DFT results

The recoil ejection of Ti from the surface of bare TiN(100) surface (titanium at a depth of 0.16 Å from the slab's highest atom, attached through 5 Ti–N bonds, recoiling perpendicularly outward, 0 K, 0.71 nm² cell) was studied in r2SCAN meta-GGA, where its mean length of its Ti-N bonds to the surface (before the kick) equals 2.11 Å, its Bader charge of the kicked Ti (before the kick) equals 1.77 e and its mean Bader charge of the N bonded to it (before the kick) equals -1.75 e.